HSE06 on r2SCAN geometries gives a Ga atom (bonded to 4 O at 1.82 to 1.86 Å) in glassy InGaZnO$_{4}$ (defect-free, quenched sample 4) (remark: such values missed their lab check; a learned potential made the glass) a quadrupole coupling C_Q of ⁷¹Ga of -12.4 MHz.